Computed values

perovskite-phase SrZrO$_{3}$ with Sn occupying 6 of the Zr sites in 8 formula units, one quasi-random cell, stress-free, space group P21/m, pseudocubic axes a ≤ b ≤ c by PBEsol on r2SCAN+rVV10 geometries (remark: not checked against measurements) => average BEC of Sr along a 2.54 e, bb component of the Born effective charge tensor averaged over Sr sites 2.54 e, average c-axis Born charge of strontium 2.48 e, average BEC of Sn along a 4.36 e, bb component of the Born effective charge tensor averaged over Sn sites 4.37 e, average c-axis Born charge of tin 4.33 e